DFT results

As2CdSr2 (Cmc21), neutral cadmium vacancy (V_Cd) by r2SCAN -> total magnetic moment difference (cell with one vacancy minus perfect cell) 0.00 Bohr magnetons
LiBaSrPt (F-43m) by r2SCAN -> total magnetic moment per atom 0.0 μ_B/atom
ClRhTe (Pmmn) by vdW-DF-cx -> volume per atom 23 A^3/atom
AcAlRhSi2 (I4mm), (112) facet by r2SCAN -> surface energy per unit area 1.2 J/m^2